formula & space group & functional & remark & Raman shift of the most intense peak [cm-1] \\
\hline
N₂O & Pnma & rev-vdW-DF2 & with a line 89% as strong at 144 cm⁻¹ & 108.2 \\
cotunnite-type CaF₂ & - & rev-vdW-DF2 & with a line 75% as strong at 345 cm⁻¹ & 240 \\